splitting of CH2NH2* into co-products CH2* and NH2* on the (111) face of molybdenum
functional: r2SCAN+rVV10//rev-vdW-DF2
remark: the same calculation in rev-vdW-DF2 missed its lab check
energy barrier for the surface reaction from the adsorbed initial state: 0.92 eV